At the r²SCAN+D3(BJ)-ATM level, tetragonal Br<sub>2</sub>CdCl<sub>2</sub>Rb<sub>2</sub> in No. 139 shows a lowest Γ-point phonon frequency excluding acoustic modes (imaginary reported as negative) of 44.75 cm-1, an average high-frequency dielectric constant of 2.860, a static refractive index n(0) averaged over directions of 1.691 and an optical birefringence (extraordinary minus ordinary) of 0.011. According to HSE06+D3, triclinic C<sub>2</sub>INO in No. 2 (external pressure of 2 GPa) has a lowest Γ-point phonon frequency excluding acoustic modes (imaginary reported as negative) of 40.45 cm-1. According to PBEsol, rhombohedral Ba<sub>3</sub>O<sub>8</sub>Sb<sub>2</sub> in No. 166 has a lowest Γ-point phonon frequency excluding acoustic modes (imaginary reported as negative) of -62.05 cm-1. At the PBEsol level, InGa2AlAs4 in Pmm2 shows a lowest Γ-point phonon frequency excluding acoustic modes (imaginary reported as negative) of 51.99 cm-1. At the PBEsol level, rhombohedral Ba<sub>2</sub>FN in No. 166 (external pressure of 6 GPa) shows a lowest Γ-point phonon frequency excluding acoustic modes (imaginary reported as negative) of 53.58 cm-1. According to PET-OMAD-S (machine-learned potential), monoclinic Cd<sub>2</sub>Hg<sub>2</sub>ZnSe<sub>5</sub> (cadmium mercury zinc selenide) in No. 8 (+1.5% biaxial strain in (001), no Poisson relaxation) has a lowest Γ-point phonon frequency excluding acoustic modes (imaginary reported as negative) of 24.11 cm-1. At the PET-OMat-S (machine-learned potential) level, tetragonal CuFeSb (copper iron antimonide) in No. 129 shows a lowest Γ-point phonon frequency excluding acoustic modes (imaginary reported as negative) of 84.18 cm-1. At the MACE-MPA-0 (machine-learned potential) level, hexagonal Ti<sub>4</sub>ZnInN<sub>2</sub> (titanium zinc indium nitride) in No. 187 shows a lowest Γ-point phonon frequency excluding acoustic modes (imaginary reported as negative) of 69.98 cm-1.